Computed values

AsBe2BiK2 in #187 by DFT-PBE (remark: doubtful) => lowest optical phonon at the zone centre (negative if imaginary) 45.94 cm⁻¹
Sb6SeTe8 in #8 by PET-OMat-S+D3(BJ) (machine-learned potential) => lowest optical phonon at the zone centre (negative if imaginary) 39.77 cm⁻¹
orthorhombic FeS2, ε = +1.6% along [001], all other strain components zero by PET-MAD-S 1.6+D3(BJ) (machine-learned potential) => lowest optical phonon at the zone centre (negative if imaginary) 198.8 cm⁻¹
MgGeN2 in P3m1 by PET-OMAD-S (machine-learned potential) => lowest optical phonon at the zone centre (negative if imaginary) 118.2 cm⁻¹